Calculated properties

We ran HSE06 on Ge2Nb4GaSiSb4 (space group #121) and found that its enthalpy of formation is -0.48 eV atom⁻¹.

We ran optPBE-vdW on V2C (space group P-31m) and found that its enthalpy of formation is -0.53 eV atom⁻¹. In experiments on V2C (phase not stated), the formation enthalpy is -146 kJ/mol (298 K).